[HSE06] HgAg2Cs2Cl6 [R-3m, rhombohedral]: calculated minimum direct band gap = 2.20 eV, bandgap calculated with spin–orbit coupling (SOC) = 2.14 eV, calculated minimum vertical band gap in the presence of SOC = 2.14 eV
[r²SCAN] InCuS2 [P3m1, trigonal]: Re ε_r at 633 nm wavelength = 9.3, ε_2 at 633 nm = 2.7
[r2SCAN+rVV10] BiSnSb [P3m1, trigonal]: total DOS at the Fermi energy calculated with SOC = 0.53 per eV per atom
[r²SCAN] SrMnGe3 [P63/mmc]: μ_Sr = -0.03 Bohr magnetons, μ_Mn = 3.12 Bohr magnetons, μ_Ge = -0.09 Bohr magnetons
[r²SCAN] Mg4RuIrGe2 [P-6m2]: K_0 = 103 GPa
[r²SCAN] RhPt9Sn2 [P4/mmm]: magnitude of m_s(Rh) with SOC = 1.30 Bohr magnetons, total m_s (with SOC) = 3.14 μB per formula unit
[r²SCAN] PdNiGe2 [Pmc21, orthorhombic]: optical absorption per unit volume of a small spherical particle in water between 400 and 700 nm = 14 μm²/μm³, optical absorption per unit volume of a small spherical particle in water between 700 and 1350 nm = 5.4 μm²/μm³
[r2SCAN+rVV10] SiICl2 [C2/m, monoclinic]: splitting of the top two valence bands = 0.46 eV
[r²SCAN] half-Heusler PtHoSb: mean atoms-in-molecules (AIM) basin volume for Ho = 16.2 Å³, mean atoms-in-molecules (AIM) basin volume for Pt = 26.0 Å³, mean atoms-in-molecules (AIM) basin volume for Sb = 28.1 Å³
[r²SCAN] RuTiZr [Cmcm, orthorhombic]: principal EFG component V_zz at the Zr site = -3.38 ×10²¹ V/m², Zr quadrupolar asymmetry parameter η_Q = 0.88, unsigned quadrupole coupling constant (QCC) of Zr = 14.4 MHz, highest-frequency Zr NQR line = 3.88 MHz, principal EFG component V_zz at the Ti site = 2.58 ×10²¹ V/m², Ti quadrupolar asymmetry parameter η_Q = 0.35
[r2SCAN+U+rVV10] TiCu2KCl8 [P-1, triclinic]: total magnetic moment per atom = 0.00 μB per atom
[r²SCAN] GaCuPt3 [C2/c, monoclinic]: total DOS at the Fermi energy calculated with SOC = 0.44 per eV per atom
[HSE06] ReInBa4O8 [Cmmm, orthorhombic]: calculated minimum direct band gap = 1.58 eV
[r²SCAN] Al2SnS4 [Cccm]: ρ_calc = 3.14 g cm⁻³
[r2SCAN+rVV10] CoAgTe4 [C2/m, monoclinic]: minimum cobalt–tellurium bond distance d_min = 2.51 angstrom, minimum silver–tellurium bond distance d_min = 2.75 angstrom
[r2SCAN+rVV10] InAg2CsBr6 [R3, rhombohedral]: splitting of the top two valence bands = 0.00 eV
[r²SCAN] IrCoHf2 [P4/mmm, tetragonal]: μ_Ir = 0.17 Bohr magnetons
[r²SCAN] MoBiO4F [P21/c, monoclinic]: 44 component of the elastic stiffness tensor in Voigt notation = 23.1 GPa, 55 component of the elastic stiffness tensor in Voigt notation = 34.7 GPa, 66 component of the elastic stiffness tensor in Voigt notation = 30.3 GPa, 15 component of the elastic stiffness tensor in Voigt notation = 0.8 GPa, 25 component of the elastic stiffness tensor in Voigt notation = 6.9 GPa, 35 component of the elastic stiffness tensor in Voigt notation = -2.2 GPa
[r2SCAN+U] FeCu6O8 [Fm-3m, cubic]: principal EFG component V_zz at the Cu site = -4.04 ×10²¹ V/m², Cu quadrupolar asymmetry parameter η_Q = 0.33, unsigned quadrupole coupling constant (QCC) of Cu = 21.5 MHz, highest-frequency Cu NQR line = 10.9 MHz, principal EFG component V_zz at the Fe site = -2.08 ×10²¹ V/m², Fe quadrupolar asymmetry parameter η_Q = 0.93
[r²SCAN] Ga2La2Ge [Cmcm, orthorhombic]: modulus of rigidity = 45.9 GPa, E-modulus = 113 GPa, Poisson's coefficient ν = 0.23, ρ_calc = 6.50 g cm⁻³, bulk modulus (K) = 69.1 GPa, universal anisotropy factor A_U = 0.38
[r2SCAN+rVV10] Pd2CaBa3 [C2/m, monoclinic]: modulus of rigidity = 6.4 GPa, E-modulus = 16.9 GPa, Poisson's coefficient ν = 0.31, ρ_calc = 4.47 g cm⁻³, bulk modulus (K) = 13.6 GPa, universal anisotropy factor A_U = 1.0
[r²SCAN] LaH2At [Pmmn, orthorhombic]: 6p orbital population per At atom (occupied states) = 5.2, normalized first moment of the occupied At 6p projected density of states about the VBM = -1.80 eV
[r²SCAN] Fe3IrPd12 [P4/mmm]: 3d orbital population per Fe atom (occupied states) = 6.3, occupied Fe 3d band center relative to the Fermi level = -4.14 eV, 4d orbital population per Pd atom (occupied states) = 9.3, occupied Pd 4d band center relative to the Fermi level = -3.01 eV, 5d orbital population per Ir atom (occupied states) = 7.9, occupied Ir 5d band center relative to the Fermi level = -2.65 eV
[r²SCAN] GaPt7Sr2P3 [I-4m2, tetragonal]: unscreened Drude ħω_p = 2.33 eV, minimum unscreened plasma energy over polarizations = 0.61 eV, position of the lowest plasmon resonance = 14.69 eV, Q_LSP (−ε′/ε″) at 633 nm = 0.13, solar energy absorption of an opaque layer = 45 %, T_vis of a 10 nm film = 28 %
[r²SCAN] Rh2Se3 [P-31c]: interband contribution to ε_2 at 3 eV = 13, interband contribution to ε_2 at 5 eV = 6.1
[r²SCAN] ZnRh6Ti5 [Immm, orthorhombic]: reflectivity (450 nm) = 52 %, reflectivity (550 nm) = 48 %, reflectivity (633 nm) = 46 %, reflectivity (650 nm) = 46 %
[r²SCAN] PtPd2W [P4mm, tetragonal]: mean interband ε″ (800–2500 nm) = 43
[r²SCAN] CuPtLaSi2 [I-4m2, tetragonal]: reflectivity (450 nm) = 44 %, reflectivity (550 nm) = 44 %, reflectivity (633 nm) = 43 %, reflectivity (650 nm) = 45 %
[r²SCAN] TmEr3Li4S8 [R-3m, rhombohedral]: splitting of the top two valence bands = 0.03 eV
[r²SCAN] CsCO2N6 [P21/c, monoclinic]: conduction-band effective mass = 34.00 m0
[r²SCAN] Np2Rh2In [P4/mbm]: magnitude of m_s(Np) with SOC = 3.21 Bohr magnetons
[r2SCAN + SOC] Ca2LaPaSe6 [R3]: E_g (r2SCAN+SOC) = 1.72 eV